{"formula": "CoSc₂", "sg": "I4/mcm", "case": "start: PBEsol", "xc": "G₀W₀@PBEsol", "quasiparticle weight Z at the Fermi level by G0W0 from PBEsol": 0.64, "narrowing of the bands at the Fermi level by G0W0 from PBEsol [%]": 3, "occupied bandwidth by G0W0 from PBEsol [eV]": 6.56}